Simulation summary

Calculations on a (001)-oriented polar orthorhombic Hf₀.₅Zr₀.₅O₂ film (space group Pca2_1) between two short-circuited RuAl(110) electrodes (8 cation planes thick, ordered alloy, CsCl-type RuAl strained to fit the film, abrupt single-domain model, polarization counted from cubic fluorite, with 1/2 O removed for each outermost cation at its top interface) with TASK on r²SCAN+rVV10 geometries (remark: not checked against measurements; such voltages were far off in lab checks, mostly with the wrong sign) yield a built-in voltage Vbi (top minus bottom electron barrier, D = 0) of -0.20 V.
Calculations on the short-circuited TiN(111)/wz-AlN(0001)/TiN(111) heterostructure with each electrode terminated by its Ti plane (8 cation planes thick, rock-salt TiN strained to fit the film, abrupt single-domain model, with 2/3 N added for each outermost cation at its top interface) with r²SCAN+rVV10 (remark: not checked against measurements; an electrode reconstructed; such voltages were far off in lab checks, mostly with the wrong sign) yield a built-in voltage Vbi (top minus bottom electron barrier, D = 0) of 0.72 V.
Calculations on an MFM capacitor at V = 0 (film: Pca21 Hf₀.₅Zr₀.₅O₂ (001), both electrodes: W (110)) (8 cation planes thick, ordered alloy, bcc W strained to fit the film, abrupt single-domain model, polarization counted from cubic fluorite, with 1 O added for each outermost cation at its top interface) with RPBE on r²SCAN+rVV10 geometries (remark: not checked against measurements; such voltages were far off in lab checks, mostly with the wrong sign) yield a built-in voltage Vbi (top minus bottom electron barrier, D = 0) of -0.05 V.
Calculations on an MFM capacitor at V = 0 (film: Pca21 HfO₂ (111), both electrodes: Ru (0001)) (6 cation planes thick, hcp Ru strained to fit the film, abrupt single-domain model, polarization counted from cubic fluorite, with 1/2 F added for each outermost cation at its top interface) with r²SCAN+rVV10 (remark: not checked against measurements; such voltages were far off in lab checks, mostly with the wrong sign) yield a built-in voltage Vbi (top minus bottom electron barrier, D = 0) of 0.16 V.